Computed values

## 2H-MoS2 in P63/mmc, C on S's site next to F on S's site, 2H polytype, at the measured lattice, charge -1, Cs symmetry, local vibrational mode: the highest of 4
DFT-r2SCAN results
¹²C→¹³C isotope shift of the harmonic frequency for the defect's C atom: -26.5 cm^-1

## O_i in a-Ga-Zn-O (Ga:Zn = 2:1)
DFT-r2SCAN results
remark: a learned potential made the glass; not checked against measurements; it may sooner change its charge at most sites; a lower hop is often missed
standard deviation over sites of the lowest single-hop barrier (charge 0, the O-O bond passes to another pair of O): 0.24 eV

## bare (010) face of beta-Ga2O3, Cl atom (bonded to 2 Ga of the surface) of reacted BCl3 (split into BCl2 (on Ga and O) and Cl (on Ga)), surface coverage 0.73 nm⁻²
PBEsol ΔSCF on r2SCAN+rVV10 geometries results
remark: its lab check passed, but had no case like this; the surface is metastable, as it has a lower form; other products may be lower
Cl 2p3/2 binding energy (referenced to the vacuum level of the adsorbate-free surface, calibrated to one measured line): 205.19 eV

## SiH3(NiPr2) adsorbed on a bare GaN(10-10) slab, coverage 1.01 per nm², reacted: split into SiC6H16N (on Ga and N) and H (on Ga), 1 Si-H bond opened
ωB97M-V//r2SCAN+rVV10 results
remark: not checked against measurements; other products may be lower
reaction energy for chemisorption from the gas, with reaction at the surface (negative = exothermic): -3.50 eV

## Ga_i near the a-Al2O3/a-InGaZn4O7 interface, 0.2 Å inward from interface 1 in amorphous Al2O3, bonded to 4 O at q = +3 and to 3 O + 2 Zn at q = +1
TASK results
remark: one site in one model; includes a wider rearrangement of the stack; the defect moves or rebonds away from this site; not converged with the cell's size; its depth differs with its charge; the same calculation in HSE06 missed its lab check
Hubbard U of the defect level, U_eff, with q = +2 as the middle charge state: -1.38 eV

## the gas-phase protolysis Sn(OH)Cl3 + H2O → Sn(OH)2Cl2 + HCl
CCSD(T)//ωB97X-D3(BJ) results
remark: the same calculation in ωB97M-V missed its lab check on activation energies; the saddle lies below the separated products; its basis overbinds saddles with such heavy atoms, so the barrier is probably too low
activation enthalpy at 298 K relative to the separated reactants on the singlet surface: 49.8 kJ/mol

## monoclinic ZrO2 in P21/c, Sr-for-Zr substitution adjacent to an O vacancy (Sr_Zr–V_O), charge -2, on the O site with 3 Zr at 2.05 to 2.16 Å, atom: Sr with 6 O at 2.30 to 2.56 Å, part of the defect
DFT-r2SCAN results
remark: the vacancy's electrons may be shared out unevenly
ground-state Bader charge of Sr: 1.52 e

## KNbO3 (perovskite), (110)-oriented film under -2% biaxial strain, Amm2 phase, pseudocubic axes with a ≤ b
DFT-PBEsol results
remark: not checked against measurements
mean Nb polar displacement along the a axis: 0.125 Å
mean Nb polar displacement ⟨ub⟩: 0.125 Å
mean polar off-centring of niobium along the c axis: 0.000 Å